At the PBEsol level, Au4FN [I-4m2, no. 119] shows a density of states within about 0.2 eV of the Fermi energy of 0.337 states/eV per atom.
According to PBEsol, GaIn2Te3 [P-3m1, no. 164] (remark: doubtful) has a density of states within about 0.2 eV of the Fermi energy of 0.383 states/eV per atom.
At the PBE level, Hf2S5SeTa [P3m1, no. 156] (uniaxially strained by +1% along [1-100]) shows a density of states within about 0.2 eV of the Fermi energy of 0.275 states/eV per atom.
At the PBE level, Ag3BiIn3Sb [Pmm2, no. 25] (remark: doubtful: the k-mesh, or the interpolation on it, may be too coarse) shows a density of states within about 0.2 eV of the Fermi energy of 0.374 states/eV per atom.